Compound; System; Theory; Remark; Result
clean Si(001)-2×1; band of the twist of BH2 bonded to two Ge (one mode per cell) at the reacting site after the step BH3(g) → BH2* + H* (at the two atoms of one dimer (bare Ge and bare Ge)), 2.4 nm² cell; rev-vdW-DF2; "not checked against measurements; the product may have lower forms"; infrared band strength per cell for out-of-plane polarisation 0.0 km/mol
hydroxylated α-Al2O3(0001), with 15.3 bridging OH per nm²; "band of the bend of OH bonded to two Al (the highest in wavenumber of 3 such; 5 modes per cell) at the reacting site before the step O-H* + MoCl5 → O-MoCl4* + HCl, 1.4 nm² cell"; rev-vdW-DF2; not checked against measurements; infrared band strength per cell for out-of-plane polarisation 53 km/mol
Q³ α-cristobalite SiO2(101) surface (4.9 SiOH nm⁻²); band of the bend of OH bonded to Si (one mode per cell) at the reacting site after the step O-H* + InMe3 → O-InMe2* + CH4, cell area 1.6 nm²; r2SCAN+rVV10; "not checked against measurements; the product may have lower forms"; infrared band strength per cell for out-of-plane polarisation 42 km/mol
β-Si3N4(0001) with 6.0 NH2 and 6.0 NH per nm²; "band of the antisymmetric N-C stretch of CH3 bonded to N (mixed with the skeletal bend at Hf bonded to five N; rock of CH3 bonded to N; 2 modes per cell) at the reacting site after the step N-H* + Hf(NMe2)4 → N-Hf(NMe2)3* + HNMe2, 1.5 nm² cell"; PBEsol; "not checked against measurements; the product may have lower forms; rough, from few k-points"; absolute IR intensity A per cell (E ∥ surface, both directions summed) 77 km/mol